DFT results

According to HSE06, Ba(Ga) in wurtzite GaN (chemical potentials referenced to the elemental phases) (remark: not checked against measurements) has a formation energy with the Fermi level at midgap of 4.44 eV, a thermodynamically stable charge state at E_F = E_VBM + E_g/2 of -1 e, a defect formation energy at the valence band maximum (q = +1) of 4.55 eV, a defect formation energy at the valence band maximum (q = 0) of 5.03 eV and a defect formation energy at the valence band maximum (q = -1) of 6.05 eV.
According to r²SCAN, an O atom (bonded to 2 Ga and 1 Zn at 1.86 to 2.06 Å) in amorphous phase of In-Ga-Zn-O with 1:1:4 cation stoichiometry (melt-quench model no. 3, without defects) (remark: such values missed their lab check; a learned potential made the glass) has a ¹⁷O quadrupolar coupling constant C_Q of 4.14 MHz and an EFG asymmetry parameter η of 0.60.
At the HSE06 level, the (H(i)–La(Hf)) defect complex in monoclinic HfO2 in P21/c (charge +1, spin 1/2, about C1 symmetry, nucleus: Hf with 7 O at 2.00 to 2.32 Å, 2.1 Å from the atom with the most spin) (remark: the isotropic part lacks core polarization) shows an isotropic hyperfine coupling constant of ¹⁷⁷Hf of -24.0 MHz and a dipolar ¹⁷⁷Hf hyperfine coupling constant T (A∥ = a_iso + 2T) of -1.14 MHz.
At the PBEsol ΔSCF on r2SCAN+rVV10 geometries level, a Cl atom (bonded to Si, and to Ti of the surface; one of 2 alike) of intact adsorbed SiHCl3 on bare (001) surface of C54-TiSi2 (areal coverage of 0.64 per square nanometer) (remark: not checked against measurements; the thin slab distorts; the surface is metastable, as it has a lower form; at best metastable, as a reacted form is lower) shows a ΔBE(Cl 2p3/2) vs. Cl bonded to Si in SiHCl3(g) (adsorbate-free surface work function Φ added) of -1.80 eV.
According to r2SCAN on r2SCAN+rVV10 geometries, a surface O atom (bonded to 3 Ru, and to B of the adsorbate; 0.1 Å above the adsorbate-free surface's top heavy atom) beside intact adsorbed BF3 on Ru(0001) with one hcp-bound O atom per four top-layer Ru atoms (2×2 periodicity) (areal coverage of 0.99 per square nanometer) has a ground-state Bader charge of O of -1.17 e and a final-state Bader charge of O, including the core-hole charge of -0.81 e.
According to r²SCAN, an O atom (bonded to 1 In, 1 Ga and 2 Zn at 1.86 to 2.31 Å) in low-density amorphous InGaZnO4 (4.75 g/cm³) (melt-quench model no. 5, without defects) (remark: such values missed their lab check; a learned potential made the glass) has a ¹⁷O quadrupolar coupling constant C_Q of 3.45 MHz and an EFG asymmetry parameter η of 0.68.
According to PBEsol, a free-standing 0.61 nm diameter [2-1-10] nanowire of Co in P63/mmc (7 atoms per unit cell) (remark: this method missed its lab check on elements' work functions) has a work function Φ of 4.49 eV.
According to PBE0-D3(BJ) on r2SCAN+rVV10 geometries, the reaction Al-O + H2O → Al-OH + H-O of one molecule with one Al-O bond in amorphous Al3O3N (at one 1.74 Å bond picked for a low transition state, with the attacked Al bonded to 3 O and 1 N, and the leaving O to 3 Al at angles of 117° and 126° to the bond) (remark: a learned potential made the glass) has a calculated HOMO–LUMO gap at Γ of the initial molecule-free cell of 5.61 eV and a calculated band gap E_g of the simulation cell (Γ point, pre-reactive complex) of 5.74 eV.